compound, space group, system, method, remark, result, measured
PbCu2NP, "P4/mmm, tetragonal", at p = 4 GPa, GGA-PBE, -, a 3.870 Å; lattice parameter c 5.218 Å; mass per unit volume 8.059 g/cc; mean distance to the closest neighbouring atom 2.230 Å; shortest Cu nearest-neighbour distance 1.935 Å; distance from Cu to its farthest first-shell neighbor 1.935 Å, -
Al3NP2, "P3m1, trigonal", -1.5% isotropic strain within the (0001) plane, GGA-PBE, -, lowest optical-branch frequency at the BZ center (negative for an imaginary mode) 90.94 cm-1, -
HfNbN2, P-6m2, +1% biaxial strain in the (0001) plane, GGA-PBE, -, density of states N(E) averaged over approximately EF ± 0.2 eV 0.385 states/eV per atom; average electron speed at the Fermi level 4.342 10⁵ m/s; strain-induced change in total energy 4.253 meV/atom; average of the two in-plane principal stresses (tension taken as positive) 5.958 GPa, -
KCO2, "Pbam, orthorhombic", shear strain of +4.5% between the [010] and [001] directions, GGA-PBE, -, computed energy gap 2.80 eV, -
ordered Sc0.75Al0.25N, "R-3m, rhombohedral", -0.75% isotropic strain within the (10-10) plane, GGA-PBE, -, V/N 10.7 Å³/atom, -
BiTeF, P63mc, -, PET-MAD-S 1.6+D3(BJ) (machine-learned potential), -, ΔHf -1.23 eV atom⁻¹, -
TiZrPb2O6, "P4mm, tetragonal", -, GGA-PBE, -, V/N 14.3 Å³/atom, -
ReMoS4, -, 2D slab, SevenNet-0 (machine-learned potential), -, ΔHf -0.66 eV atom⁻¹, -
RuZrN2, "R-3m, rhombohedral", -, GGA-PBE, -, V/N 10.7 Å³/atom, -
SnHfSe2S2, -, "2D slab, in-plane uniaxial ε = +0.8%, ⊥ shortest lattice translation", TPSS, -, computed energy gap 0.00 eV, -
In2GeSiO7, "Cm, monoclinic", +0.8% isotropic strain within the (100) plane, GGA-PBEsol, -, computed energy gap 2.42 eV, -
Al5CuNiPt2, "P3m1, trigonal", at p = 1.5 GPa, GGA-PBEsol, -, density of states N(E) averaged over approximately EF ± 0.2 eV 0.494 states/eV per atom, -
Hf2SrBaO6, "P4/mmm, tetragonal", -, HSE06@PBE, -, computed energy gap 5.39 eV, -
Zn6SeS2Te3, "P31m, trigonal", -, GGA-PBE, -, computed lowest direct band-gap energy E_dir 0.349 eV, -
ordered Sn0.2Si0.8, "R-3m, rhombohedral", -2.4% isotropic strain within the (10-10) plane, GGA-PBE, -, V/N 22.4 Å³/atom, -
Sn2GeSi, P3m1, +1% uniaxial strain along [0001], LAK, -, density of states N(E) averaged over approximately EF ± 0.2 eV 0.195 states/eV per atom, -
AlBN2, "P-6m2, hexagonal", -, LDA, -, V/N 11.8 Å³/atom, -
4H-Si, -, -, HSE06@PBE, -, computed lowest direct band-gap energy E_dir 1.936 eV, "Si (phase not stated): smallest direct gap = 3.4 eV (4.2 K, at Γ point)"
ordered Si0.5Ge0.5, "P3m1, trigonal", -, GFN1-xTB (tight binding), -, V/N 23.1 Å³/atom, -
CuAg2Co9, "Pm, monoclinic", -, PET-OMat-S (machine-learned potential), -, V/N 12.1 Å³/atom, -
ilmenite-type MnNiO3, -, -, GGA-PBEsol, -, largest local spin magnetic moment μ_spin 2.449 μB, "ordered moment = 2.2 μB (for Mn, neutron diffraction)"
MnCoFe2, "P4/mmm, tetragonal", -, GGA-PBE, -, magnetic moment 1.93 Bohr magnetons per atom, -
ordered Si0.5Ge0.25Sn0.25, "P3m1, trigonal", -, GFN1-xTB (tight binding), without LO-TO splitting, highest optical phonon frequency at Γ 435 cm-1, -
Mn2ScLaO6, "P-3m1, trigonal", -, GGA-PBEsol, -, largest local spin magnetic moment μ_spin 3.622 μB, -